DFT results

Calculations on a Ga<sub>2</sub>CuSc(010) slab (Cmcm, No. 63) (d<sub>slab</sub> = 9.6 Å) with r2SCAN+SOC (remark: doubtful: it includes the strain energy of another functional's geometry) yield a surface formation energy of 1.24 J m-2. Calculations on an Ir<sub>3</sub>W(111) slab (Pm-3m, No. 221) (d<sub>slab</sub> = 8.9 Å) with DFT (PBEsol) yield a surface formation energy of 2.67 J m-2. With r2SCAN+SOC, we obtain for the (110) surface of Y5PdTe4 (I4/m) (13.4 Å film) a surface formation energy of 0.57 J m-2. Calculations on the (100) surface of Nb4N5 (I4/m) (3.4 Å film) with HSE06 hybrid DFT (remark: doubtful: it includes the strain energy of another functional's geometry) yield a surface formation energy of 1.82 J m-2. Calculations on an InZnBa<sub>2</sub>(110) slab (Fm-3m, No. 225) (d<sub>slab</sub> = 5.8 Å) with r2SCAN+SOC yield a surface formation energy of 0.46 J m-2. With r2SCAN meta-GGA, we obtain for an AlZnTi<sub>2</sub>(110) slab (P4/mmm, No. 123) (d<sub>slab</sub> = 3.9 Å) a surface formation energy of 1.81 J m-2. Calculations on a PtBaTeO<sub>6</sub>(11-20) slab (P312, No. 149) (d<sub>slab</sub> = 7.9 Å) with DFT (PBEsol) (remark: doubtful: the cells may differ in a second way, such as a distortion that only some of them made, so their differences needn't come from the stated change) yield a surface formation energy of 1.36 J m-2. With r2SCAN+rVV10, we obtain for an Al<sub>4</sub>Ni<sub>2</sub>RhIr(11-20) slab (R-3m, No. 166) (d<sub>slab</sub> = 6.2 Å) a surface formation energy of 1.94 J m-2. Calculations on the (101) surface of Ta4NbMo5 (P4/mmm) (9.4 Å film) with HSEsol (remark: doubtful: it includes the strain energy of another functional's geometry) yield a surface formation energy of 3.61 J m-2. Calculations on an InCuAgSc(110) slab (F-43m, No. 216) (d<sub>slab</sub> = 6.9 Å) with r2SCAN meta-GGA yield a surface formation energy of 1.25 J m-2. With r2SCAN+SOC, we obtain for the (10-10) surface of ScCuIn (P-62m) (6.3 Å film) (remark: doubtful: it includes the strain energy of another functional's geometry) a surface formation energy of 1.58 J m-2. With HSE06 hybrid DFT, we obtain for an In<sub>3</sub>Pt<sub>2</sub>RhLa<sub>3</sub>(10-10) slab (P-62m, No. 189) (d<sub>slab</sub> = 6.6 Å) (remark: doubtful: it includes the strain energy of another functional's geometry) a surface formation energy of 1.14 J m-2. With r2SCAN meta-GGA, we obtain for a Pd<sub>3</sub>Sb<sub>2</sub>(010) slab (Ibam, No. 72) (d<sub>slab</sub> = 10.9 Å) a surface formation energy of 0.62 J m-2. Calculations on an InHf<sub>4</sub>MgN<sub>2</sub>(11-20) slab (P-6m2, No. 187) (d<sub>slab</sub> = 8.0 Å) with HSE06 hybrid DFT (remark: doubtful: it includes the strain energy of another functional's geometry) yield a surface formation energy of 1.86 J m-2. With DFT (PBEsol), we obtain for a NbW<sub>2</sub>TiO<sub>8</sub>(100) slab (Cmmm, No. 65) (d<sub>slab</sub> = 10.1 Å) a surface formation energy of 1.25 J m-2. With optB88-vdW, we obtain for the (100) surface of SrRh2Ga2 (P4/nmm) (4.3 Å film) (remark: doubtful: it includes the strain energy of another functional's geometry) a surface formation energy of 1.15 J m-2.